DFT results

1. K2TiF6 [#164], (10-10) face, film 19.8 angstroms in thickness: r2SCANh calculated band gap 6.54 eV
2. cuprite (Cu2O), (111) face, film 12.4 angstroms in thickness: DFT-PBE calculated band gap 0.47 eV [measured: bulk Cu2O (cuprite, Pn-3m): band gap = 2.2 eV]
3. Cd5HgS6 [#8], neutral Cd monovacancy (VCd) (site 1 of 5), 24-atom host supercell: DFT-PBEsol mean radial displacement of the defect's first coordination shell (positive outward) -0.105 Å, maximum atomic displacement in the host lattice 0.130 Å
4. Ga8TeSe3S4, isolated sheet: DFT-HSE06 (remark: doubtful) VBM depth below vacuum 6.39 eV